Simulation summary

isolated neutral Sc–Lu diatomic system, for the lowest-energy unrestricted determinant found
functional: scalar-relativistic r2SCAN
expectation value of S² (1.3 Å apart): 6.01
expectation value of S² (1.4 Å apart): 6.01
expectation value of S² (1.5 Å apart): 6.01
expectation value of S² (1.6 Å apart): 6.02
expectation value of S² (1.8 Å apart): 6.02
expectation value of S² (2 Å apart): 6.05

isolated neutral B–P diatomic system, for the lowest-energy unrestricted determinant found
functional: scalar-relativistic r2SCAN
expectation value of S² (0.3 Å apart): 0.00
expectation value of S² (0.35 Å apart): 0.00
expectation value of S² (0.4 Å apart): 0.00
expectation value of S² (0.45 Å apart): 0.00
expectation value of S² (0.5 Å apart): 0.00
expectation value of S² (0.6 Å apart): 0.00

isolated neutral Zr–Tc diatomic system, for the lowest-energy unrestricted determinant found
functional: scalar-relativistic r2SCAN
expectation value of S² (0.7 Å apart): 0.76
expectation value of S² (0.8 Å apart): 0.76
expectation value of S² (0.9 Å apart): 0.76
expectation value of S² (1 Å apart): 0.75
expectation value of S² (1.1 Å apart): 0.75
expectation value of S² (1.2 Å apart): 0.75

isolated neutral Ga–Lu diatomic system, for the lowest-energy unrestricted determinant found
functional: scalar-relativistic r2SCAN
expectation value of S² (0.35 Å apart): 2.30
expectation value of S² (0.4 Å apart): 2.04
expectation value of S² (0.45 Å apart): 2.01
expectation value of S² (0.5 Å apart): 2.01
expectation value of S² (0.6 Å apart): 6.01
expectation value of S² (0.7 Å apart): 6.02

isolated neutral Na–P diatomic system, for the lowest-energy unrestricted determinant found
functional: scalar-relativistic r2SCAN
expectation value of S² (0.1 Å apart): 2.00
expectation value of S² (0.125 Å apart): 2.00
expectation value of S² (0.15 Å apart): 2.00
expectation value of S² (0.2 Å apart): 0.00
expectation value of S² (0.25 Å apart): 0.00
expectation value of S² (0.3 Å apart): 0.00

isolated neutral Si–Ag diatomic system, for the lowest-energy unrestricted determinant found
functional: scalar-relativistic r2SCAN
expectation value of S² (0.5 Å apart): 0.76
expectation value of S² (0.6 Å apart): 0.76
expectation value of S² (0.7 Å apart): 0.76
expectation value of S² (0.8 Å apart): 1.03
expectation value of S² (0.9 Å apart): 3.76
expectation value of S² (1 Å apart): 3.76

isolated neutral K–Re diatomic system, for the lowest-energy unrestricted determinant found
functional: scalar-relativistic r2SCAN
expectation value of S² (1.3 Å apart): 2.01
expectation value of S² (1.4 Å apart): 2.01
expectation value of S² (1.5 Å apart): 1.01
expectation value of S² (1.6 Å apart): 1.01
expectation value of S² (1.8 Å apart): 1.01
expectation value of S² (2 Å apart): 6.06

an isolated pair of neutral N and Ba atoms, lowest electronic state found, spin-unrestricted
functional: scalar-relativistic r2SCAN
expectation value of S² (0.5 Å apart): 0.77
expectation value of S² (0.6 Å apart): 0.75
expectation value of S² (0.7 Å apart): 0.75
expectation value of S² (0.8 Å apart): 0.75
expectation value of S² (0.9 Å apart): 0.75
expectation value of S² (1 Å apart): 0.75